At the DFT (PBEsol) level, anatase TiO2 (I41/amd) (+3% shear strain between [100] and [001]) shows an E(ε) − E(0) of 1.461 meV/atom and a stress in shear of 1.389 GPa.

According to CHGNet 0.3.0 (machine-learned potential), Pt2Si (I4/mmm) (+1.5% [001] uniaxial strain) (remark: doubtful) has an E(ε) − E(0) of 0.603 meV/atom and a uniaxial stress σ (positive in tension) of 0.897 GPa.

According to PET-OMat-S (machine-learned potential), CuPt-ordered GaAlAs2 (R3m) (-3% uniaxial strain along [1-100]) has an E(ε) − E(0) of 6.854 meV/atom and a uniaxial stress σ (positive in tension) of -3.080 GPa.

At the DFT-LDA level, L11 PtCu (R-3m) (under biaxial strain of +2% in the (0001) plane) (remark: doubtful) shows an E(ε) − E(0) of 15.11 meV/atom.

At the CHGNet 0.3.0 (machine-learned potential) level, L21 YbAu2In (under biaxial strain of +0.75% in the (111) plane) shows an E(ε) − E(0) of 0.211 meV/atom and a mean biaxial stress (tension positive) of 0.157 GPa.

According to DFT (PBEsol), NbP (I41md) (-3% (001) biaxial strain, out-of-plane dimension fixed) has an E(ε) − E(0) of 48.64 meV/atom and a mean biaxial stress (tension positive) of -17.73 GPa.

According to GFN1-xTB (tight binding), InGaAlP3 (P3m1) (+2.25% (11-20) biaxial strain, out-of-plane dimension fixed) has an E(ε) − E(0) of 11.59 meV/atom and a mean biaxial stress (tension positive) of 3.402 GPa.

At the PET-OMat-S (machine-learned potential) level, GeSb2Te4 (R-3m) (under biaxial strain of +1.2% in the (0001) plane) shows an E(ε) − E(0) of 0.899 meV/atom and a mean biaxial stress (tension positive) of 0.451 GPa.

At the MACE-MPA-0 (machine-learned potential) level, MnTe (P63/mmc) (+3% (11-20) biaxial strain, out-of-plane dimension fixed) shows an E(ε) − E(0) of 10.40 meV/atom and a mean biaxial stress (tension positive) of 2.301 GPa.

At the revPBE level, BeZnSe2 (P3m1) (+4.5% [0001]/[11-20] shear strain) (remark: doubtful: the cell isn't fully relaxed) shows an E(ε) − E(0) of 3.949 meV/atom and a stress in shear of 1.207 GPa.

At the PET-OMat-S (machine-learned potential) level, InGaP2 (Cm) (+0.75% [100] uniaxial strain) shows an E(ε) − E(0) of 0.456 meV/atom and a uniaxial stress σ (positive in tension) of 0.791 GPa.

At the EAM (force field) level, W4Ag (Fmmm) (under biaxial strain of +2.4% in the (001) plane) shows an E(ε) − E(0) of 26.11 meV/atom and a mean biaxial stress (tension positive) of 10.21 GPa.

According to LCBOP (force field), an ultrathin sheet of C (uniaxially strained in-plane by +4%, normal to a shortest lattice vector, remaining dimensions unchanged) has an E(ε) − E(0) of 39.47 meV/atom and a σ2D (uniaxial, tensile positive) of 11.56 N/m.

According to MACE-MPA-0 (machine-learned potential), TiVO4 (Pmc21) (+2% (001) biaxial strain, out-of-plane dimension fixed) has an E(ε) − E(0) of 4.662 meV/atom and a mean biaxial stress (tension positive) of 3.274 GPa.

According to rev-vdW-DF2, hexagonal Ge2Sb2Te5 (P-3m1) (-3% biaxial strain in the (0001) plane, other dimensions held) has an E(ε) − E(0) of 20.00 meV/atom and a mean biaxial stress (tension positive) of -3.384 GPa.

According to PBEsol+U, MnSe (R-3m) (under biaxial strain of +1% in the (0001) plane) (remark: doubtful: it includes the strain energy of another functional's geometry) has an E(ε) − E(0) of -0.798 meV/atom.

According to PET-OMat-S (machine-learned potential), GeSn2N4 (P21/m) (+1.5% [001] uniaxial strain) has an E(ε) − E(0) of 1.343 meV/atom and a uniaxial stress σ (positive in tension) of 1.863 GPa.

According to PET-OMAD-S+D3(BJ) (machine-learned potential), CdPSe3 (R-3) (-2% biaxial strain in the (0001) plane) has an E(ε) − E(0) of 5.816 meV/atom and a mean biaxial stress (tension positive) of -2.135 GPa.

According to SevenNet-0 (machine-learned potential), Zn2Sn3O8 (P63mc) (-3% (0001) biaxial strain, out-of-plane dimension fixed) has an E(ε) − E(0) of 27.87 meV/atom and a mean biaxial stress (tension positive) of -12.55 GPa.

According to PET-OMAD-S (machine-learned potential), In2GaAlSb4 (Pm) (under biaxial strain of -1.6% in the (100) plane) has an E(ε) − E(0) of 3.190 meV/atom and a mean biaxial stress (tension positive) of -1.014 GPa.

According to DFT (PBE), cubic perovskite NaTaO3 (uniaxial [001] strain of +3%, laterally clamped) has an E(ε) − E(0) of 13.78 meV/atom and a uniaxial stress σ (positive in tension) of 11.26 GPa.

According to SevenNet-l3i5 (machine-learned potential), PdNi6In5 (Imm2) (+2% (001) biaxial strain, out-of-plane dimension fixed) has an E(ε) − E(0) of 10.30 meV/atom and a mean biaxial stress (tension positive) of 4.605 GPa.

According to DFT (PBE), YScIn2N4 (Pmmm) (+3% [001] uniaxial strain) has an E(ε) − E(0) of 9.905 meV/atom and a uniaxial stress σ (positive in tension) of 7.764 GPa.

At the DFT-LDA level, BaCaTi2O6 (P4/mmm) (+2.4% (110) biaxial strain, out-of-plane dimension fixed) shows an E(ε) − E(0) of 18.27 meV/atom and a mean biaxial stress (tension positive) of 10.11 GPa.